Computed values

| Crystal | Symmetry | System | Method | Surface energy σ [J m-2] |
|---|---|---|---|---|
| Li4CaO | #129 | (111)-oriented surface | r²SCAN | 0.54 |
| MnFe6Al | #65 | (201)-oriented surface | r²SCAN | 2.48 |